Computed values

With r²SCAN, we obtain for the (111) surface of ZrNi2 [Fd-3m] (ending in Zr over Ni) a WF of 4.01 eV.